First-principles data

| compound | functional | remark | lg(k′/s⁻¹) at 200 °C and 100 Pa coreactant partial pressure, pseudo-first-order | lg(k′/s⁻¹) at 300 °C and 100 Pa coreactant partial pressure, pseudo-first-order | lg(k′/s⁻¹) at 400 °C and 100 Pa coreactant partial pressure, pseudo-first-order |
|---|---|---|---|---|---|
| gas-phase reaction Zr(MeCp)2Me(OMe) + NH3 → Zr(MeCp)2Me(NH2) + MeOH | transition-state theory on ωB97M(2)//ωB97M-V | not checked against measurements; the saddle lies below the separated products; the barrier from the reactants' complex may be much higher | -6.3 | -5.0 | -4.0 |